TASK on r²SCAN geometries predicts that heavily doped AlSb (F-43m) with 1.56% substitution of Al by Mg ([Mg] = 2.7×10²⁰ cm⁻³) (periodic array of neutral dopants, at the undoped r2SCAN+rVV10 lattice, no spin-orbit coupling) (remark: not checked against measurements) has an EF depth below EV (undoped host in the RBA, same hole density p) of 0.115 eV and a rigid-band density of states at the Fermi level of the undoped host at the same hole concentration of 3.5e+21 per eV per cm³.
LAK on r²SCAN geometries gives AlSb (F-43m) with Ge on 3.12% of the Sb sites (5.4×10²⁰ cm⁻³) (periodic array of neutral dopants, at the undoped r2SCAN+rVV10 lattice, no spin-orbit coupling) (remark: not checked against measurements) an EF depth below EV (undoped host in the RBA, same hole density p) of 0.180 eV and a rigid-band density of states at the Fermi level of the undoped host at the same hole concentration of 4.5e+21 per eV per cm³.
LAK on r²SCAN geometries gives magnesium-doped InAlP₂ (P-4m2) containing 3.4×10²⁰ cm⁻³ of substitutional Mg_Al (3.12% of that sublattice) (ordered alloy, periodic array of neutral dopants, at the undoped r2SCAN lattice, no spin-orbit coupling) (remark: not checked against measurements) a distance of EF below the VB edge (undoped host, equal number of holes, jellium countercharge) of 0.141 eV.
TASK on r²SCAN geometries gives c-Si (Fd-3m) at a substitutional In doping level of 3.9×10²⁰ cm⁻³ (atomic fraction 0.781%) (periodic array of neutral dopants, at the undoped r2SCAN lattice, no spin-orbit coupling) (remark: not checked against measurements) a distance of EF below the VB edge (undoped host, equal number of holes, jellium countercharge) of 0.187 eV.
LAK on r²SCAN geometries predicts that SiGe (F-43m) at 6.25% Mg occupancy of the Si site (1.5×10²¹ Mg atoms per cm³) (ordered alloy, periodic array of neutral dopants, at the undoped r2SCAN lattice, no spin-orbit coupling) (remark: not checked against measurements) has an EF depth below EV (undoped host in the RBA, same hole density p) of 0.660 eV and a rigid-band density of states at the Fermi level of the undoped host at the same hole concentration of 7.8e+21 per eV per cm³.
r²SCAN gives AlAs (F-43m) with Be on 1.56% of the Al sites (3.4×10²⁰ cm⁻³) (periodic array of neutral dopants, at the undoped r2SCAN lattice, no spin-orbit coupling) (remark: not checked against measurements) an EF depth below EV (undoped host in the RBA, same hole density p) of 0.090 eV and a rigid-band density of states at the Fermi level of the undoped host at the same hole concentration of 5.6e+21 per eV per cm³.
TASK on r²SCAN geometries gives Si3Ge (P-4m2) with B on 1.04% of the Si sites (3.8×10²⁰ cm⁻³) (ordered alloy, periodic array of neutral dopants, site beside 4 Si, at the undoped r2SCAN lattice, site symmetry -42m, no spin-orbit coupling) (remark: not checked against measurements; another form is close in energy, and other methods may prefer it) a distance of EF below the VB edge (undoped host, equal number of holes, jellium countercharge) of 0.209 eV.
r²SCAN gives heavily doped GaSb (F-43m) with 1.56% substitution of Ga by Be ([Be] = 2.7×10²⁰ cm⁻³) (periodic array of neutral dopants, at the undoped r2SCAN+rVV10 lattice, no spin-orbit coupling) (remark: not checked against measurements) an εv − εF of 0.162 eV and an EC − EF of 0.681 eV.
TASK on r²SCAN geometries predicts that Ge (Fd-3m) with Cd on 1.56% of the Ge sites (6.8×10²⁰ cm⁻³) (periodic array of neutral dopants, at the undoped r2SCAN lattice, no spin-orbit coupling, conduction band edge taken at L) (remark: not checked against measurements) has a distance of EF below the VB edge (undoped host, equal number of holes, jellium countercharge) of 0.539 eV.
LAK on r²SCAN geometries predicts that GaP (F-43m) with Mg on 1.56% of the Ga sites (3.9×10²⁰ cm⁻³) (periodic array of neutral dopants, at the undoped r2SCAN lattice, no spin-orbit coupling) (remark: not checked against measurements) has a distance of EF below the VB edge (undoped host, equal number of holes, jellium countercharge) of 0.131 eV.
r²SCAN predicts that heavily doped SiGe (F-43m) with 3.12% substitution of Ge by Zn ([Zn] = 7.3×10²⁰ cm⁻³) (ordered alloy, periodic array of neutral dopants, at the undoped r2SCAN lattice, no spin-orbit coupling) (remark: not checked against measurements; the band is ill-defined at some k-points; the Fermi level is uncertain) has an εv − εF of 0.410 eV and an EC − EF of 1.020 eV.
r²SCAN predicts that InSb (F-43m) with Ca on 3.12% of the In sites (4.5×10²⁰ cm⁻³) (periodic array of neutral dopants, at the undoped r2SCAN+rVV10 lattice, no spin-orbit coupling) (remark: not checked against measurements) has a distance of EF below the VB edge (undoped host, equal number of holes, jellium countercharge) of 0.199 eV.
TASK on r²SCAN geometries predicts that heavily doped InSb (F-43m) with 6.25% substitution of In by Zn ([Zn] = 9.0×10²⁰ cm⁻³) (periodic array of neutral dopants, at the undoped r2SCAN+rVV10 lattice, no spin-orbit coupling) (remark: not checked against measurements) has an εv − εF of 0.315 eV and an EC − EF of 0.747 eV.
HSE06 on r²SCAN geometries gives carbon-doped GaAlAs₂ (P-4m2) containing 6.8×10²⁰ cm⁻³ of substitutional C_As (3.12% of that sublattice) (ordered alloy, periodic array of neutral dopants, at the undoped r2SCAN lattice, no spin-orbit coupling) (remark: not checked against measurements) an εv − εF of 0.187 eV and an EC − EF of 1.955 eV.